Simulation summary

AlSb in F-43m, on the r2SCAN+rVV10 structure | r2SCAN+rVV10 with independent particles and G0W0's gap, at long wavelengths | refractive index: 3.10 | birefringence: 0.000; vs observed: refractive index = 3.2 (298 K)
o-lithium borohydride | r2SCAN+D4 | volume: 8.4 Å³/atom